Calculated properties

Calculations on Pb₂MgSSe₂ (Immm) with MACE-MPA-0 (machine-learned potential) yield a G_VRH of 23.26 GPa, an E_Hill of 60.01 GPa, a Poisson's ratio (Hill) of 0.290, an isotropic aggregate V_P of 3.455 km s⁻¹, a transverse elastic wave velocity in the polycrystal of 1.879 km s⁻¹ and a Θ_D (elastic) of 209.6 K.
Calculations on Na₃CuBr₄ (P4̄3m) with DFT-r2SCAN yield a G_VRH of 3.09 GPa, an E_Hill of 8.83 GPa, a c11 of 22.71 GPa, a c12 of 18.89 GPa and a c44 of 4.27 GPa.
In experiments on SiO2 (amorphous), the Young's modulus is 73 GPa (bulk) and the transverse speed of sound is 3764 m/s, or 3.764 km/s (293 K, fused silica). In experiments on SiO2 (amorphous, fused quartz), the shear modulus is 31 GPa (293 K) and the longitudinal speed of sound is 5.96 km/s (isotropic glass). In experiments on SiO2 (amorphous, vitreous), the Poisson's ratio is 0.17 (298 K). In experiments on SiO2 (α, P3121), the Debye temperature is 572 K (calorimetric, from low-temperature specific heat). With PET-OMat-S (machine-learned potential), we obtain for seifertite (SiO2) (Pbcn) a G_VRH of 208.3 GPa, an E_Hill of 504.9 GPa, a Poisson's ratio (Hill) of 0.212, an isotropic aggregate V_P of 11.63 km s⁻¹, a transverse elastic wave velocity in the polycrystal of 7.030 km s⁻¹ and a Θ_D (elastic) of 1162 K.
With PET-OMAD-S+D3(BJ) (machine-learned potential), we obtain for Hf₃ZrS₅Se₃ (Pm) a G_VRH of 32.66 GPa and an E_Hill of 79.23 GPa.
Calculations on Lu₂Sc₃N₅ (Immm) with PET-OMAD-S (machine-learned potential) yield a G_VRH of 156.5 GPa and an E_Hill of 369.4 GPa.
Calculations on TiSi2C3 (P3m1) with PET-OMat-S (machine-learned potential) yield a G_VRH of 84.61 GPa, an E_Hill of 220.1 GPa, a c11 of 365.6 GPa, a c12 of 102.5 GPa, a c13 of 79.09 GPa and a c33 of 401.1 GPa.
With Stillinger-Weber (force field), we obtain for Zn4SSe2Te (Pm) a G_VRH of 34.33 GPa and an E_Hill of 90.10 GPa.
Calculations on Ba2ZrSnO6 (P4/mmm) with rigid-ion Morse (force field) yield a G_VRH of 99.08 GPa, an E_Hill of 248.2 GPa, a c11 of 324.8 GPa, a c12 of 88.75 GPa, a c13 of 90.32 GPa and a c33 of 314.8 GPa.
With GFN1-xTB (tight binding), we obtain for PbSi₉ (I4̄) a G_VRH of 39.97 GPa, an E_Hill of 102.2 GPa, a c11 of 121.8 GPa, a c12 of 49.33 GPa and a c13 of 57.60 GPa.
With DFT-PBEsol, we obtain for ordered Sc₀.₅Ga₀.₅N (P4/mmm) (lattice fixed to that of ScInN₂) a G_VRH of 85.44 GPa, an E_Hill of 204.4 GPa, a c11 of 281.0 GPa, a c12 of -24.10 GPa, a c13 of 85.40 GPa and a c33 of 154.0 GPa.
Experimentally, SiC (P63mc) has a Young's modulus of 440 GPa (4-layer polytype, ceramic, mixed 4H/6H, powder with 0.22 wt% O, 3.19 g/cm3), a C11 of 507 GPa (4H, 298 K, Brillouin scattering), a C12 of 95 GPa (hexagonal (4H, 6H), single crystal, one value given for both 4H and 6H) and a C13 of 56 GPa (hexagonal (4H, 6H), single crystal, one value given for both 4H and 6H). Experimentally, SiC (alpha, P63mc) has a shear modulus of 186 GPa (293 K). With WC, we obtain for 4H-SiC (P63mc) (started as P63mc) a G_VRH of 188.0 GPa, an E_Hill of 438.3 GPa, a c11 of 494.5 GPa, a c12 of 109.3 GPa and a c13 of 53.86 GPa.
Calculations on ZrSn₂PtSe₈ (C2/m) with PET-OMAD-S (machine-learned potential) yield a G_VRH of 19.62 GPa, an E_Hill of 48.43 GPa, a Poisson's ratio (Hill) of 0.234, an isotropic aggregate V_P of 2.966 km s⁻¹, a transverse elastic wave velocity in the polycrystal of 1.747 km s⁻¹ and a Θ_D (elastic) of 197.5 K.
With MACE-MPA-0 (machine-learned potential), we obtain for Fe₃CoPd₃Ni₅ (Pmm2) a G_VRH of 88.00 GPa, an E_Hill of 227.9 GPa, a Poisson's ratio (Hill) of 0.295, an isotropic aggregate V_P of 5.702 km s⁻¹, a transverse elastic wave velocity in the polycrystal of 3.076 km s⁻¹ and a Θ_D (elastic) of 440.7 K.
With DFT-PBE, we obtain for YIn₂GaO₆ (R3) (lattice fixed to that of BiIn₂GaO₆) a G_VRH of 53.03 GPa, an E_Hill of 139.5 GPa, a c11 of 231.2 GPa, a c12 of 115.4 GPa and a c13 of 71.61 GPa.
With MACE-MPA-0 (machine-learned potential), we obtain for MnHgSSe (P3m1) a G_VRH of 10.40 GPa, an E_Hill of 28.91 GPa, a c11 of 55.88 GPa, a c12 of 38.50 GPa, a c13 of 32.47 GPa and a c33 of 74.47 GPa.
Calculations on WNb (Cmmm) with PET-OMat-S (machine-learned potential) yield a G_VRH of 61.54 GPa, an E_Hill of 169.5 GPa, a Poisson's ratio (Hill) of 0.377, an isotropic aggregate V_P of 4.817 km s⁻¹, a transverse elastic wave velocity in the polycrystal of 2.139 km s⁻¹ and a Θ_D (elastic) of 279.0 K.
With SevenNet-l3i5+D3(BJ) (machine-learned potential), we obtain for S₃Cl₂ (trisulfur dichloride) (P2₁/c) a G_VRH of 7.92 GPa, an E_Hill of 20.17 GPa and a Poisson's ratio (Hill) of 0.274.
With MACE-MPA-0 (machine-learned potential), we obtain for ordered CdSe₀.₅Te₀.₅ (P3m1) a G_VRH of 12.62 GPa, an E_Hill of 33.90 GPa, a c11 of 54.41 GPa, a c12 of 29.99 GPa, a c13 of 23.16 GPa and a c33 of 62.47 GPa.
With MACE-MPA-0 (machine-learned potential), we obtain for Ag₅PS₄ (Cmc2₁) a G_VRH of 6.41 GPa, an E_Hill of 16.98 GPa, a Poisson's ratio (Hill) of 0.325, an isotropic aggregate V_P of 2.195 km s⁻¹, a transverse elastic wave velocity in the polycrystal of 1.119 km s⁻¹ and a Θ_D (elastic) of 131.9 K.
Calculations on B₂NP (P6̄m2) with DFT (LDA) yield a G_VRH of 49.82 GPa, an E_Hill of 127.2 GPa, a c11 of 479.5 GPa, a c12 of 223.2 GPa, a c13 of 1.20 GPa and a c33 of 31.93 GPa.
With GFN1-xTB (tight binding), we obtain for PtCo₃Si₄ (R3) a G_VRH of 50.83 GPa, an E_Hill of 136.8 GPa, a c11 of 224.5 GPa, a c12 of 125.2 GPa, a c13 of 111.6 GPa and a c33 of 189.3 GPa.
With revPBE, we obtain for YPdBi (yttrium palladium bismuthide) (F4̄3m) (lattice fixed to that of YNiBi) a G_VRH of 48.23 GPa, an E_Hill of 127.6 GPa, a c11 of 183.1 GPa, a c12 of 88.90 GPa and a c44 of 49.00 GPa.
With PET-MAD-S 1.6 (machine-learned potential), we obtain for ordered Sr₀.₅Ca₀.₅O (R3̄m) (under 4 GPa pressure) a G_VRH of 70.69 GPa, an E_Hill of 174.0 GPa, a c11 of 193.9 GPa, a c12 of 59.35 GPa, a c13 of 65.89 GPa and a c33 of 198.4 GPa.
With SevenNet-0+D3(BJ) (machine-learned potential), we obtain for Ti₂N₂IBr (Pmm2) a G_VRH of 24.89 GPa, an E_Hill of 62.22 GPa and a Poisson's ratio (Hill) of 0.250.